Computed values

compound & symmetry & case & theory & remark & result \\
\hline
RuNiCuAl2 & I4mm & uniaxial [110] strain of -1.2% & DFT-r2SCAN & - & density of states within about 0.2 eV of the Fermi level 0.412 states/eV per atom; Drude plasma energy (mean over directions) 5.180 eV; resistivity times mean free path, ρλ (mean over directions) 10.60 10⁻¹⁶ Ω m²; energy relative to the unstrained cell 1.433 meV/atom; uniaxial stress, positive in tension -3.162 GPa \\
SrCu2Ga3 & P6/mmm & on the lattice of SrPd2Ga3 & DFT (LDA) & - & density of states within about 0.2 eV of the Fermi level 0.294 states/eV per atom \\
PdAg2Sn4 & R-3m & on the lattice of PdCu2Sn4 & DFT (LDA) & - & density of states within about 0.2 eV of the Fermi level 0.377 states/eV per atom \\
Sc2TeS & P63/mmc & - & BEEF-vdW & - & density of states within about 0.2 eV of the Fermi level 0.381 states/eV per atom \\
LaCoP & I41md & +1.6% (001) biaxial strain, out-of-plane dimension fixed & PBEsol+SOC & - & density of states within about 0.2 eV of the Fermi level 1.079 states/eV per atom \\
La2Pd2GeAs & P-6m2 & under 1 GPa pressure & DFT-PBEsol & - & density of states within about 0.2 eV of the Fermi level 0.592 states/eV per atom \\
ScCoRhSi2 & I-4m2 & - & rSCAN & - & density of states within about 0.2 eV of the Fermi level 0.430 states/eV per atom \\
BaMgGa3 & I-4m2 & - & DFT-r2SCAN & - & density of states within about 0.2 eV of the Fermi level 0.341 states/eV per atom \\
Cd3Pt4In & I4/mmm & - & DFT-r2SCAN & - & density of states within about 0.2 eV of the Fermi level 0.247 states/eV per atom \\
WMnNiAl & F-43m & - & vdW-DF-C09 & - & density of states within about 0.2 eV of the Fermi level 1.162 states/eV per atom; mean Fermi velocity 2.500 10⁵ m/s \\
NbMo & Imma & - & DFT-HSE06 & - & density of states within about 0.2 eV of the Fermi level 0.481 states/eV per atom; mean Fermi velocity 7.559 10⁵ m/s \\
WPt3 & Pm-3m & fixed WNi3 cell & DFT-PBEsol & - & density of states within about 0.2 eV of the Fermi level 1.054 states/eV per atom; mean Fermi velocity 4.250 10⁵ m/s \\
SrCaAu2Ga2 & P-3m1 & uniaxial [1-100] strain of +1.5% & AM05 & - & density of states within about 0.2 eV of the Fermi level 0.549 states/eV per atom \\
LaPdAl4Ge2 & R-3m & - & DFT-PBEsol & - & density of states within about 0.2 eV of the Fermi level 0.248 states/eV per atom; shear modulus (Hill average) 44.77 GPa; Young's modulus (Hill average) 114.9 GPa; elastic constant C11 154.6 GPa; elastic constant C12 60.89 GPa; elastic constant C13 52.41 GPa \\
PtRh3 & Pmm2 & on the lattice of PtAu3 & DFT (LDA) & - & density of states within about 0.2 eV of the Fermi level 2.267 states/eV per atom; mean Fermi velocity 2.630 10⁵ m/s \\
WO2 (tungsten dioxide) & Fm-3m & (001)-plane biaxial strain: -1% & DFT-PBEsol & - & density of states within about 0.2 eV of the Fermi level 1.327 states/eV per atom; mean Fermi velocity 2.040 10⁵ m/s; Drude plasma energy (mean over directions) 4.270 eV; Drude plasma energy (in the basal plane) 4.229 eV; Drude plasma energy (along c) 4.351 eV; resistivity times mean free path, ρλ (mean over directions) 6.481 10⁻¹⁶ Ω m² \\
HfNb2N & P4/nmm & (001)-plane biaxial strain: +2% & DFT-r2SCAN & doubtful: the average over energy may be far from the value at the Fermi level itself, and can even change the other way & density of states within about 0.2 eV of the Fermi level 0.653 states/eV per atom \\
Zr5Mo & C2/m & (001)-plane biaxial strain: +1.2% & r2SCAN+D3(BJ)-ATM & - & density of states within about 0.2 eV of the Fermi level 1.234 states/eV per atom; energy relative to the unstrained cell 3.333 meV/atom; mean in-plane stress, positive in tension 2.017 GPa \\
WSi & P213 & fixed CrSi cell & DFT (LDA) & - & density of states within about 0.2 eV of the Fermi level 0.467 states/eV per atom \\
Sn3Si2 & R-3m & - & r2SCAN+SOC & - & density of states within about 0.2 eV of the Fermi level 0.024 states/eV per atom \\
La2RuPd & Fm-3m & - & r2SCAN+SOC & - & density of states within about 0.2 eV of the Fermi level 0.598 states/eV per atom; mean Fermi velocity 3.681 10⁵ m/s \\
ZrNbAl & P63/mmc & - & DFT (LDA) & - & density of states within about 0.2 eV of the Fermi level 0.466 states/eV per atom \\
L12 NiPt3 & Pm-3m & - & DFT-PBEsol & - & density of states within about 0.2 eV of the Fermi level 1.590 states/eV per atom; mean Fermi velocity 3.104 10⁵ m/s; spin polarisation near the Fermi level -39.47 %; largest spin moment on one atom 0.608 μB \\
Cu3NCl2I & Pm & - & DFT (LDA) & - & density of states within about 0.2 eV of the Fermi level 0.669 states/eV per atom; spin polarisation near the Fermi level -20.77 %; largest spin moment on one atom 0.235 μB \\